Simulation summary

HSE06 on r2SCAN+rVV10 geometries predicts that a Pca2_1 Hf$_{0.5}$Zr$_{0.5}$O$_2$ (001) slab in vacuum (4 cation layers) (polar axis: c, ordering: alternate Hf and Zr planes, adsorbate loading per face: 2 H$_2$O per 26 Å²) (remark: not checked against measurements) has a relative energy of the parent bulk polymorph, referenced to bulk monoclinic P21/c of 67.1 meV per cation.